Simulation summary

According to r2SCAN, an ordered alloy with Sc substituting for 1 of 8 Al atoms in aluminum nitride (AlN) (P6₃mc) (wurtzite phase, neutral Al₇ScN₈ cell with P3m1 symmetry) has a mean lattice constant a (of the host's cell) of 3.161 Å, a mean lattice constant c (of the host's cell) of 5.008 Å and a volume change per Sc atom (from the pure host) of 7.2 Å³. According to ωB97M(2)//PBE0-D3(BJ), the gas-phase reaction Ta(NEtMe)5 → TaH(NEtMe)4 + MeN=CHMe (remark: not checked against measurements) has an activation enthalpy at 298 K (one step) of 155.1 kJ/mol. At the ωB97M-V without VV10//ωB97X-D3(BJ) level, gaseous GaH(OtBu) (name: (tert-butoxo)hydridogallium) shows a dipole moment of 1.36 D. According to PBE0-D3(BJ)//ωB97X-D3(BJ), dissociative ionization of gas-phase RhCl₃ by electron impact to give RhCl₂⁺ + Cl + 2e⁻ (remark: not checked against measurements; a ground state's spin is unsure) has a thermochemical threshold energy at 0 K of 12.00 eV. According to scalar-relativistic PBE0, an isolated pair of neutral Xe and Hg atoms (lowest electronic state found, relative to the separate atoms) (remark: not checked against measurements) has an interaction energy (0.9 Å apart) of 584.0 eV, an interaction energy (1 Å apart) of 371.3 eV, an interaction energy (1.1 Å apart) of 238.8 eV, an interaction energy (1.2 Å apart) of 155.9 eV, an interaction energy (1.3 Å apart) of 103.6 eV and an interaction energy (1.4 Å apart) of 70.02 eV. At the r2SCAN+rVV10 level, indium-doped tetragonal ZrO₂ (space group P42/nmc) with In on 6.25% of its cation sites and compensating vacancies on 1.56% of its O sites (no applied stress, one SQS realization with cell contents Zr₃₀In₂O₆₃) (remark: not checked against measurements) shows a mean optical permittivity of 5.06. According to ωB97M-V//ωB97X-D3(BJ), gaseous InH(NEt2)⁻ (anion of: (diethylamido)hydridoindium) has a ground-state spin multiplicity of 1. At the r2SCAN+rVV10 level, polar orthorhombic (Pca21) Hf0.5Zr0.5O2 with Al on 3.12% of the cation sites, Ga on 3.12% of the cation sites and compensating vacancies on 1.56% of the O sites (stress-free, one quasi-random Hf15Zr15AlGaO63 cell, single domain, axis 1 the long one and 3 along the polarization as counted from fluorite) (remark: not checked against measurements) shows an elastic constant C44 of 70 GPa, an elastic constant C55 of 63 GPa and an elastic constant C66 of 102 GPa. At the HSE06 on r2SCAN geometries level, an O atom (bonded to 2 In and 2 Ga; to 1 In and 2 Ga without the defect; 3.13 Å from the defect) at an O vacancy holding one H (charge +1; as H on metal; the missing O was bonded to 2 In, 1 Ga and 1 Zn; nearest metals In at 2.1 Å, Zn at 2.2 Å, Ga at 2.2 Å, In at 2.8 Å and Ga at 3.3 Å) in a-InGaZnO₄ (cooling rate 3 K/ps) (remark: such values missed their lab check; a learned potential made the glass; includes a lasting rearrangement of the glass) shows a quadrupole coupling C_Q of ¹⁷O of 2.72 MHz. At the HSE06-D3(BJ)//r2SCAN+rVV10 level, the reaction Br* + H* → HBr(g) (recombinative desorption) at the two atoms of one dimer (Ge-Br and Ge-H) on otherwise H-passivated Ge(001)-2×1 surface (slab model with a 2.56 nm² lateral cell) (remark: not checked against measurements) shows a reaction energy (to the separated products) of 2.31 eV, a reaction energy (to the adsorbed products, before desorption) of 1.91 eV and a desorption energy of the gaseous product of 0.40 eV. At the r2SCAN molecular dynamics level, one impact of a neutral 6.8 eV Xe atom on pristine platinum (111) surface (impact at 45° to the surface normal on a slab at 0 K, incoming line at perpendicular distances of 1.71 and 0.47 Å from two uppermost Pt atoms, depth positive below the highest host atom and negative above) (remark: one trajectory, not a mean) shows a depth of the projectile (at 112.7 fs) of -2.02 Å, a depth of the projectile (at 134.2 fs) of -1.91 Å, a depth of the projectile (at 188.1 fs) of -2.31 Å, a depth of the projectile (at 238.8 fs) of -3.05 Å, a depth of the projectile (at 289 fs) of -3.80 Å and a depth of the projectile (at 339.5 fs) of -4.56 Å. According to r2SCAN+rVV10, monoclinic (P21/c) Hf0.5Zr0.5O2 with La on 6.25% of the cation sites, Sc on 6.25% of the cation sites and compensating vacancies on 3.12% of the O sites (stress-free, one quasi-random Hf14Zr14La2Sc2O62 cell) has a density of 7.592 g/cm³ and an effective polar phonon frequency of 326 cm-1. According to PBEsol on HSE06 geometries, Te_Si–V_Si in diamond cubic silicon (charge -1, spin 1/2, about Cs symmetry, nucleus: Si with 4 Si at 2.36 Å, 4.01 Å from the atom with the most spin, mean of 2 alike) has a net spin on the atom (in its Voronoi cell) of 0.019 electrons. At the HSE06 ΔSCF on r2SCAN+rVV10 geometries level, a C atom (in C2H5Zn; bonded to 2 H, C and Zn) of the adsorbed product of the step O-SiMe3* + ZnEt2 → O-ZnEt* + SiMe3Et (earlier: SiMe3(NMe2) binds at O-H and loses NMe2 as HNMe2) on α-cristobalite SiO₂(101) surface with 4.9 single silanol groups per nm² (areal coverage of 0.61 per square nanometer) (remark: its lab check passed, but had no case like this; the product may have lower forms) shows a core-level C 1s binding energy (from the vacuum level of the adsorbate-free surface, calibrated to one measured line) of 289.70 eV. According to ωB97X-D3(BJ), gaseous Rh(C2H4)2⁻ (singlet, anion of: bis(ethylene)rhodium) has a zero-point energy of 2.837 eV. According to transition-state theory on rev-vdW-DF2//r2SCAN+rVV10, the reaction N-H* + Hf(OiPr)4 → N-Hf(OiPr)3* + iPrOH (Hf(OiPr)4 = tetraisopropoxohafnium) on β-Si3N4(0001) with 6.0 OH and 6.0 NH per nm² (1.50 nm² cell, gas at 10 Pa) (remark: this method missed its lab check on sticking probabilities; a lower path may exist; the slab has a lower form; with estimated vibrations) has a log10 of the rate constant of the reaction from the adsorbed state in s⁻¹ (250 °C) of 1.7. At the HSE06 on r2SCAN geometries level, an O atom (neighbours Ga at 1.80 Å (which has 4 O), Ga at 1.83 Å (3 O); 2.41 Å from the defect) at an O vacancy (charge +1; the missing O was bonded to 3 Ga; nearest metals Ga at 1.8 Å, Ga at 2.1 Å, Ga at 2.6 Å, Ga at 3.1 Å and Ga at 3.1 Å) in amorphous Ga-Zn oxide (Ga:Zn = 5:1) (remark: not checked against measurements; a learned potential made the glass; this form is never the stable one in HSE06) shows an isotropic ¹⁷O hyperfine coupling of -67.0 MHz, a principal ¹⁷O hyperfine value (smallest in size) of -49.0 MHz, a principal ¹⁷O hyperfine value (middle in size) of -50.0 MHz and a principal ¹⁷O hyperfine value (largest in size) of -102 MHz. At the transition-state theory on optB88-vdW//r2SCAN+rVV10 level, HfI4 adsorbed on a full inhibitor layer of acetylacetone (enol) (bound by Hacac → C5H7O2* + ½ H2; 2.7 per nm²), less one molecule per cell, on clean (111) surface of copper (1.48 nm² of surface per supercell) (remark: not checked against measurements; the inhibitors move aside, over an unknown barrier; with estimated vibrations) shows a Arrhenius activation energy of molecular desorption (250 °C) of 3.09 eV, a log10 of the rate constant of molecular desorption in s⁻¹ (150 °C) of -18.6, a log10 of the rate constant of molecular desorption in s⁻¹ (250 °C) of -11.5 and a log10 of the rate constant of molecular desorption in s⁻¹ (350 °C) of -6.8. According to r2SCAN+rVV10, the reaction HfCp2Cl2 → Hf(C5H5)2Cl* + Cl* (HfCp2Cl2 = dichlorobis(cyclopentadienyl)hafnium) at a full inhibitor layer of aniline (bound by aniline → C6H6N* + ½ H2; 1.9 per nm²), less one molecule per cell, on clean (0001) surface of ruthenium (1.57 nm² of surface per supercell) (remark: an unconfirmed saddle) has a reacting Hf-Cl distance at the transition state of 3.02 Å, a reacting Hf-Ru distance at the transition state of 2.99 Å and a reacting Cl-Ru distance at the transition state of 2.49 Å. At the rev-vdW-DF2 level, the bond-scission step SiH₃N(C(CH₃)(NCH(CH₃)₂))(CH(CH₃)₂)(ad) → H(ad) + SiH₂N(C(CH₃)(NCH(CH₃)₂))(CH(CH₃)₂)(ad) on the Si-terminated (111) facet of CoSi₂ (remark: this method missed its lab check) shows an activation barrier from the adsorbed reactant of 0.46 eV and an energy of the transition state relative to the gas-phase reactant of -0.51 eV. At the r2SCAN+rVV10 level, a free-standing (100) film of 6 cation layers cut from non-polar orthorhombic (Pbcn) Hf0.5Zr0.5O2 (indexed on a 4.9 × 5.7 × 5.2 Å cell, Hf and Zr in alternate planes, bare) (remark: this method missed its lab check) shows a change from the bulk in the spacing between cation layers 1 and 2 (counted from the surface, mean of both faces) of -0.9 %, a change from the bulk in the spacing between cation layers 2 and 3 (counted from the surface, mean of both faces) of 0.4 % and a change from the bulk in the spacing between cation layers 3 and 4 (counted from the surface, mean of both faces) of -0.2 %. According to PBE0-D3(BJ)/SMD//B3LYP-D4, the aqueous reaction of HF₂⁻ and NH₄⁺ with Si(NH₂)₃-NHSiH₃ (a model cluster for Si3N4) that breaks the Si–N bond (explicit solvation by 3 extra waters, 1 molar etchant in preassociated form, associative channel) (remark: this method missed its lab check; in ωB97M-V/SMD it lies below a neighboring minimum, so is no barrier from that side) has a Gibbs energy of the second transition state relative to the separated reactants (H transfer, 25 °C) of -15.2 kJ/mol and a Gibbs energy of the fourth transition state relative to the separated reactants (Si-N breaks, 25 °C) of 2.4 kJ/mol. At the ωB97M-V//ωB97X-D3(BJ) level, the gas-phase dissociative electron attachment e⁻ + BH(OEt) → BH⁻ + OEt (remark: not checked against measurements; a structure keeps a stray imaginary mode) shows a thermochemical threshold energy at 0 K of 4.85 eV. At the rev-vdW-DF2 level, the sublimation 1/2 In2(C6H12NO)2(Me)4(s) → InC8H18NO(g) (C6H12NO has SMILES CC([O-])=NC(C)(C)C) (molecular crystal, space group P-1, hypothetical packing copied from the Al analogue) (remark: this method missed its lab check on differences between like compounds; this functional's sublimation energies depend on the pseudopotentials) shows a static sublimation energy (no vibrations) of 101.4 kJ/mol and a sublimation enthalpy at 298 K of 95.7 kJ/mol.